DFT results

C16H17NO3 in P-1
functional: r2SCAN+rVV10
calculated band gap: 2.8 eV

Ba2Au2SnP in P-6m2
functional: r2SCAN meta-GGA
field gradient Vzz (P): -9.38 ×10²¹ V/m²
field gradient's asymmetry (P): 0.00